{"formula": "HBr(ads) on hex. MoSi2(10-11) (Si-term.)", "xc": "rev-vdW-DF2", "remark": "this method missed its lab check on binding energies", "G_ads (harmonic), 10 Pa, 200 °C [eV]": 0.71, "G_ads (harmonic), 10 Pa, 300 °C [eV]": 0.91, "G_ads (harmonic), 10 Pa, 400 °C [eV]": 1.11}
{"formula": "BHBr2 adsorbed on Mo(321)", "xc": "rev-vdW-DF2", "remark": "this method missed its lab check on binding energies", "G_ads (harmonic), 10 Pa, 200 °C [eV]": -1.58, "G_ads (harmonic), 10 Pa, 300 °C [eV]": -1.33, "G_ads (harmonic), 10 Pa, 400 °C [eV]": -1.07}
{"formula": "CpH adsorbed on N-terminated ε-TaN(10-11)", "xc": "rev-vdW-DF2", "remark": "this method missed its lab check on binding energies", "G_ads (harmonic), 10 Pa, 200 °C [eV]": -1.29, "G_ads (harmonic), 10 Pa, 300 °C [eV]": -0.99, "G_ads (harmonic), 10 Pa, 400 °C [eV]": -0.70}
{"formula": "Ir(hfac)(CO)2 adsorbed on Ir(111)", "case": "hfac: hexafluoroacetylacetonate", "xc": "rev-vdW-DF2", "remark": "this method missed its lab check on binding energies", "G_ads (harmonic), 10 Pa, 200 °C [eV]": -1.34, "G_ads (harmonic), 10 Pa, 300 °C [eV]": -1.02, "G_ads (harmonic), 10 Pa, 400 °C [eV]": -0.70}
{"formula": "Al(C2H5)2F surface species on a RuAl(100) slab with aluminum termination", "xc": "optB88-vdW//rev-vdW-DF2", "remark": "the same calculation in rev-vdW-DF2 missed its lab check on binding energies", "G_ads (harmonic), 10 Pa, 200 °C [eV]": -0.66, "G_ads (harmonic), 10 Pa, 300 °C [eV]": -0.36, "G_ads (harmonic), 10 Pa, 400 °C [eV]": -0.06}
{"formula": "Hhfac adsorbed on Rh(111)", "case": "Hhfac: hexafluoroacetylacetone (enol)", "xc": "r²SCAN+rVV10//rev-vdW-DF2", "remark": "the same calculation in rev-vdW-DF2 missed its lab check on binding energies; the slab's lower magnetic state isn't used", "G_ads (harmonic), 10 Pa, 200 °C [eV]": -1.06, "G_ads (harmonic), 10 Pa, 300 °C [eV]": -0.75, "G_ads (harmonic), 10 Pa, 400 °C [eV]": -0.44}
{"formula": "Sc(acac)3 adsorbed on Al/Sc-terminated Al3Sc(111)", "case": "acac: acetylacetonate", "xc": "optB88-vdW//rev-vdW-DF2", "remark": "the same calculation in rev-vdW-DF2 missed its lab check on binding energies", "G_ads (harmonic), 10 Pa, 200 °C [eV]": -1.40, "G_ads (harmonic), 10 Pa, 300 °C [eV]": -1.02, "G_ads (harmonic), 10 Pa, 400 °C [eV]": -0.64}
{"formula": "CH3C(CH2)CCH adsorbed on Ru/Si-terminated CsCl-type RuSi(110)", "xc": "r²SCAN+rVV10//rev-vdW-DF2", "remark": "the same calculation in rev-vdW-DF2 missed its lab check on binding energies", "G_ads (harmonic), 10 Pa, 200 °C [eV]": -1.15, "G_ads (harmonic), 10 Pa, 300 °C [eV]": -0.83, "G_ads (harmonic), 10 Pa, 400 °C [eV]": -0.51}
{"formula": "adsorbed SiI3CH3 on Si-terminated tetragonal WSi2(112)", "xc": "r²SCAN+rVV10//rev-vdW-DF2", "remark": "the same calculation in rev-vdW-DF2 missed its lab check on binding energies", "G_ads (harmonic), 10 Pa, 200 °C [eV]": 0.55, "G_ads (harmonic), 10 Pa, 300 °C [eV]": 0.82, "G_ads (harmonic), 10 Pa, 400 °C [eV]": 1.09}
{"formula": "Al(N(CH3)2)2Cl adsorbed on Al-terminated γ-TiAl(110)", "xc": "rev-vdW-DF2", "remark": "this method missed its lab check on binding energies", "G_ads (harmonic), 10 Pa, 200 °C [eV]": -1.25, "G_ads (harmonic), 10 Pa, 300 °C [eV]": -0.93, "G_ads (harmonic), 10 Pa, 400 °C [eV]": -0.62}
{"formula": "PF3 adsorbed on Ni-terminated δ-Ni2Si(100) (axes b < a < c)", "xc": "rev-vdW-DF2", "remark": "this method missed its lab check on binding energies", "G_ads (harmonic), 10 Pa, 200 °C [eV]": -0.37, "G_ads (harmonic), 10 Pa, 300 °C [eV]": -0.13, "G_ads (harmonic), 10 Pa, 400 °C [eV]": 0.12}
{"formula": "Al(acac)I2 adsorbed on Al/Rh-terminated RhAl(110)", "case": "acac: acetylacetonate", "xc": "RPBE//rev-vdW-DF2", "remark": "the same calculation in rev-vdW-DF2 missed its lab check on binding energies; an adsorbate has partly split; some starts fell apart, so it may be short-lived", "G_ads (harmonic), 10 Pa, 200 °C [eV]": -0.05, "G_ads (harmonic), 10 Pa, 300 °C [eV]": 0.24, "G_ads (harmonic), 10 Pa, 400 °C [eV]": 0.52}
{"formula": "adsorbed AlH3 on Ru(0001)", "xc": "optB88-vdW//rev-vdW-DF2", "remark": "the same calculation in rev-vdW-DF2 missed its lab check on binding energies", "G_ads (harmonic), 10 Pa, 200 °C [eV]": -2.32, "G_ads (harmonic), 10 Pa, 300 °C [eV]": -2.08, "G_ads (harmonic), 10 Pa, 400 °C [eV]": -1.84}
{"formula": "SiH3Cl adspecies on the Si-terminated (011) surface of IrSi (cell axes b < a < c)", "xc": "rev-vdW-DF2", "remark": "this method missed its lab check on binding energies; some starts fell apart, so it may be short-lived", "G_ads (harmonic), 10 Pa, 200 °C [eV]": 0.69, "G_ads (harmonic), 10 Pa, 300 °C [eV]": 0.90, "G_ads (harmonic), 10 Pa, 400 °C [eV]": 1.11}
{"formula": "adsorbed CuCl on Al-terminated θ-CuAl2(001)", "xc": "r²SCAN+rVV10//rev-vdW-DF2", "remark": "the same calculation in rev-vdW-DF2 missed its lab check on binding energies; some starts fell apart, so it may be short-lived", "G_ads (harmonic), 10 Pa, 200 °C [eV]": -2.45, "G_ads (harmonic), 10 Pa, 300 °C [eV]": -2.21, "G_ads (harmonic), 10 Pa, 400 °C [eV]": -1.97}
{"formula": "SiH2I2 adsorbed on the Ni/Si termination of NiSi(111)", "xc": "rev-vdW-DF2", "remark": "this method missed its lab check on binding energies; some starts fell apart, so it may be short-lived", "G_ads (harmonic), 10 Pa, 200 °C [eV]": 0.60, "G_ads (harmonic), 10 Pa, 300 °C [eV]": 0.86, "G_ads (harmonic), 10 Pa, 400 °C [eV]": 1.11}
{"formula": "adsorbed N2 on W(110)", "xc": "optB88-vdW//rev-vdW-DF2", "remark": "the same calculation in rev-vdW-DF2 missed its lab check on binding energies", "G_ads (harmonic), 10 Pa, 200 °C [eV]": -0.39, "G_ads (harmonic), 10 Pa, 300 °C [eV]": -0.15, "G_ads (harmonic), 10 Pa, 400 °C [eV]": 0.09}
{"formula": "SiF4 adsorbed on Si-terminated C49-TiSi2(021) (axes a < c < b)", "xc": "rev-vdW-DF2", "remark": "this method missed its lab check on binding energies", "G_ads (harmonic), 10 Pa, 200 °C [eV]": 0.88, "G_ads (harmonic), 10 Pa, 300 °C [eV]": 1.09, "G_ads (harmonic), 10 Pa, 400 °C [eV]": 1.29}
{"formula": "SiF2I2 surface species on a CoSi2(111) slab with silicon termination", "xc": "optB88-vdW//rev-vdW-DF2", "remark": "the same calculation in rev-vdW-DF2 missed its lab check on binding energies", "G_ads (harmonic), 10 Pa, 200 °C [eV]": 0.73, "G_ads (harmonic), 10 Pa, 300 °C [eV]": 0.99, "G_ads (harmonic), 10 Pa, 400 °C [eV]": 1.25}
{"formula": "SiF2I2 surface species on a Mo3Si(110) slab with silicon termination", "xc": "r²SCAN+rVV10//rev-vdW-DF2", "remark": "the same calculation in rev-vdW-DF2 missed its lab check on binding energies; some starts fell apart, so it may be short-lived", "G_ads (harmonic), 10 Pa, 200 °C [eV]": -0.34, "G_ads (harmonic), 10 Pa, 300 °C [eV]": -0.08, "G_ads (harmonic), 10 Pa, 400 °C [eV]": 0.17}
{"formula": "cyclic adsorbate cyclo[CH2CH2CH2CH2CH2CH2CHCH] on a Cu(111) slab", "xc": "rev-vdW-DF2", "remark": "this method missed its lab check on binding energies", "G_ads (harmonic), 10 Pa, 200 °C [eV]": 0.49, "G_ads (harmonic), 10 Pa, 300 °C [eV]": 0.76, "G_ads (harmonic), 10 Pa, 400 °C [eV]": 1.02}
{"formula": "MoOBr2 surface species on a Mo5Si3(110) slab with silicon termination", "xc": "rev-vdW-DF2", "remark": "this method missed its lab check on binding energies", "G_ads (harmonic), 10 Pa, 200 °C [eV]": -2.77, "G_ads (harmonic), 10 Pa, 300 °C [eV]": -2.45, "G_ads (harmonic), 10 Pa, 400 °C [eV]": -2.13}
{"formula": "CH3CH2CH2CH3 adsorbed on the Al/Ni termination of NiAl(110)", "xc": "rev-vdW-DF2", "remark": "this method missed its lab check on binding energies", "G_ads (harmonic), 10 Pa, 200 °C [eV]": 0.76, "G_ads (harmonic), 10 Pa, 300 °C [eV]": 0.98, "G_ads (harmonic), 10 Pa, 400 °C [eV]": 1.20}
{"formula": "Al(CH3CH(CH2)CH3)2(CH3CH(CH3)O) adsorbed on Al-terminated Al3Ti(110)", "xc": "r²SCAN+rVV10//rev-vdW-DF2", "remark": "the same calculation in rev-vdW-DF2 missed its lab check on binding energies; some starts fell apart, so it may be short-lived", "G_ads (harmonic), 10 Pa, 200 °C [eV]": -0.61, "G_ads (harmonic), 10 Pa, 300 °C [eV]": -0.31, "G_ads (harmonic), 10 Pa, 400 °C [eV]": -0.01}
{"formula": "Al(CH2CHCH2)(N(CH3)2)2/CoAl(110) (Al/Co-terminated)", "xc": "r²SCAN+rVV10//rev-vdW-DF2", "remark": "the same calculation in rev-vdW-DF2 missed its lab check on binding energies; the program warned about an electronic state; the slab's lower magnetic state isn't used", "G_ads (harmonic), 10 Pa, 200 °C [eV]": -1.86, "G_ads (harmonic), 10 Pa, 300 °C [eV]": -1.49, "G_ads (harmonic), 10 Pa, 400 °C [eV]": -1.12}
{"formula": "adsorbed CH3CN on Ni(111)", "xc": "r²SCAN+rVV10//rev-vdW-DF2", "remark": "the same calculation in rev-vdW-DF2 missed its lab check on binding energies", "G_ads (harmonic), 10 Pa, 200 °C [eV]": -0.55, "G_ads (harmonic), 10 Pa, 300 °C [eV]": -0.29, "G_ads (harmonic), 10 Pa, 400 °C [eV]": -0.04}
{"formula": "adsorbed SiH4 on Co(0001)", "xc": "optB88-vdW//rev-vdW-DF2", "remark": "the same calculation in rev-vdW-DF2 missed its lab check on binding energies; some starts fell apart, so it may be short-lived", "G_ads (harmonic), 10 Pa, 200 °C [eV]": -0.68, "G_ads (harmonic), 10 Pa, 300 °C [eV]": -0.46, "G_ads (harmonic), 10 Pa, 400 °C [eV]": -0.25}